A neutral Pt-on-Sb antisite (site 2 of 3) in Sr2PtNi3Sb4 in P-4m2 (30-atom cell) was studied in r2SCAN, where its density of states within about 0.4 eV of the Fermi level equals 0.577 states/eV per atom.
Within MS0, Ta<sub>2</sub>Nb<sub>4</sub>As<sub>3</sub>P<sub>3</sub> in P1, triclinic is found to have a density of states within about 0.4 eV of the Fermi level of 0.215 states/eV per atom.
Sn<sub>4</sub>Sb<sub>3</sub>Te in Cmmm, orthorhombic was studied in r²SCAN+SOC, where its density of states within about 0.4 eV of the Fermi level equals 0.458 states/eV per atom.
Within r²SCAN+SOC, MgHfRhGa in F-43m is found to have a density of states within about 0.4 eV of the Fermi level of 0.422 states/eV per atom.
InSnO<sub>2</sub> in C2/m, monoclinic was studied in LDA, where its density of states within about 0.4 eV of the Fermi level equals 0.138 states/eV per atom.
A neutral Ti vacancy in Ti2Nb3CN4 in P-6m2 (40-atom cell) was studied in r2SCAN, where its density of states within about 0.4 eV of the Fermi level equals 0.326 states/eV per atom.
A substitutional Si impurity at the As site (SiAs) (4-fold site) in Ca<sub>2</sub>Ni<sub>4</sub>PAs<sub>3</sub> in C222, orthorhombic (1 in 9) was studied in r²SCAN+SOC, where its density of states within about 0.4 eV of the Fermi level equals 0.547 states/eV per atom.
Within r2SCAN, MgFeCr<sub>3</sub>AlO<sub>8</sub> in R3m, rhombohedral (remark: not the ground state; doubtful: the run may have ended in a false, metastable or unconverged electronic or spin state) is found to have a density of states within about 0.4 eV of the Fermi level of 0.196 states/eV per atom and a spin polarisation near the Fermi level of -99.98 %.
Within r²SCAN+D3(BJ)-ATM, a substitutional Bi impurity at the Ge site (BiGe) in Mo<sub>3</sub>Ge<sub>2</sub>Si<sub>4</sub> in I4/mmm, tetragonal (25% Bi) is found to have a density of states within about 0.4 eV of the Fermi level of 0.193 states/eV per atom.
HfTi<sub>7</sub>Zn<sub>4</sub>N<sub>4</sub> in C2/m, monoclinic (close pair) was studied in r2SCAN, where its density of states within about 0.4 eV of the Fermi level equals 0.474 states/eV per atom and its interaction energy of the pair (negative for attraction) equals -0.044 eV.
Within PBEsol, a substitutional Ge impurity at the Al site (GeAl) in ScTiCu<sub>4</sub>GaAl in P4/mmm, tetragonal (1 in 4) is found to have a density of states within about 0.4 eV of the Fermi level of 0.320 states/eV per atom.
Within r2SCAN, neutral Au on the Nb site (AuNb) in Zr<sub>2</sub>NbAu in P4/mmm, tetragonal (32-atom cell) is found to have a density of states within about 0.4 eV of the Fermi level of 0.990 states/eV per atom.